According to MACE-MPA-0 (machine-learned potential), LiSb$_{3}$O$_{4}$Cl$_{2}$ (Amm2) ((100)-plane biaxial strain: +2%) has a mean atomic volume of 17.8 Å³ per atom. At the HSE06 hybrid DFT level, MgIrAgAl (F$\bar{4}$3m) shows a mean atomic volume of 15.2 Å³ per atom. At the AM05 level, BaCaZn2In2 (P-3m1) shows a mean atomic volume of 26.6 Å³ per atom. According to DFT (PBEsol), La$_{3}$Y$_{3}$Bi$_{3}$Te$_{2}$Se (Cm) has a mean atomic volume of 30.6 Å³ per atom. According to AM05, Ca$_{3}$SnSe$_{4}$ (P4/mmm) ((001)-plane biaxial strain: -2.4%) has a mean atomic volume of 25.2 Å³ per atom. At the r2SCAN meta-GGA level, Cd$_{5}$ZnS$_{2}$Te$_{4}$ (P3m1) shows a mean atomic volume of 30.6 Å³ per atom. According to HSE06 hybrid DFT, Co$_{7}$Ag (Fm$\bar{3}$m) has a mean atomic volume of 12.8 Å³ per atom. At the DFT (PBEsol) level, CaLaRhPt (Amm2) (remark: doubtful: it relaxed to a cell whose proportions differ from the given one's by over 8%) shows a mean atomic volume of 22.5 Å³ per atom.